ordered Zr0.5Ti0.5Si (010) surface [P2_1/m, monoclinic], 7.4 Å thick film | DFT (PBE) | work function: 3.70 eV
Hf2W2N5 (010) surface [C2/m, monoclinic], 8.5 Å thick film | rev-vdW-DF2 | work function: 3.35 eV
RuCo2 [P-3m1], (0001) surface, 12.2 Å film | DFT-LDA (remark: not the ground state) | work function: 5.29 eV
GeSb2Se2Te2, phosphorus incorporated on the tellurium sublattice (PTe) (site 1 of 2) in a sheet, 1 out of 8 | rVV10 (remark: doubtful) | work function: 5.76 eV
RhCo [R-3m], (11-20) surface, 5.3 Å film | DFT (PBE) | work function: 4.48 eV
pyrite-type PtSb2 [Pa-3], (001) surface, 9.8 Å film | r2SCAN meta-GGA | work function: 4.78 eV
FeCo2Ni2 (110) surface [I4/mmm, tetragonal], 7.0 Å thick film | DFT (PBE) | work function: 4.61 eV
face-centered cubic Ru (111) surface, 13.2 Å thick film | DFT (PBE) | work function: 4.97 eV [lab value: Ru (hcp, P63/mmc): work function 4.71 eV (298 K)]
Mo, slab model of the (001) surface, ~8 Å thick, outermost Mo replaced by W | DFT (PBEsol) | work function: 4.32 eV
BaFe2S4 (100) surface [I4/m, tetragonal], 10.9 Å thick film | DFT-LDA (remark: doubtful) | work function: 4.64 eV
NiRu (110) surface [P4/mmm, tetragonal], 7.2 Å thick film | RPBE | work function: 4.55 eV
TiRuNiAl (110) surface [P4mm, tetragonal], 6.4 Å thick film | DFT (PBE) | work function: 4.67 eV
L12 PtAu3 (111) surface [Pm-3m, cubic], 9.3 Å thick film | DFT (PBEsol) | work function: 5.49 eV
AuIn2Sn2 [Fmm2], (010) surface, 7.3 Å film | DFT (PBEsol) | work function: 4.24 eV
TiSnS4 [P2/m], sheet, 1 layer | DFT-LDA (remark: doubtful) | work function: 6.49 eV
beta-Sn3N4 (0001) surface [P6_3/m, hexagonal], 5.2 Å thick film | DFT (PBE) | work function: 5.68 eV
SiSSe, arsenic incorporated on the selenium sublattice (AsSe) in a sheet, 1 out of 12 | DFT (PBE) (remark: doubtful) | work function: 5.48 eV
Hf3C2N, slab model of the (001) surface, ~14 Å thick | optB88-vdW | work function: 3.20 eV
TiW2 (100) surface [Fmmm, orthorhombic], 4.8 Å thick film | DFT (PBEsol) | work function: 3.71 eV
CoPdGeSi (100) surface [P2_1, monoclinic], 14.1 Å thick film | DFT (PBE) | work function: 4.52 eV
ordered NiGe0.5Si0.5 (100) surface [P2_1, monoclinic], 13.7 Å thick film | DFT-LDA | work function: 4.72 eV
CoAl (10-10) surface [R-3m, rhombohedral], 4.6 Å thick film | DFT (PBEsol) | work function: 4.37 eV
ZrS (001) surface [P4/nmm, tetragonal], 21.4 Å thick film | DFT (PBEsol) | work function: 3.45 eV
Mg3Au (0001) surface [P6_3/mmc, hexagonal], 8.5 Å thick film | DFT (PBE) | work function: 3.23 eV